{"formula": "(010) Ga2Ba3Ge2 surface", "sg": "Immm", "case": "10.0 Å thick film", "xc": "DFT (PBEsol)", "surface energy [J/m2]": 0.79}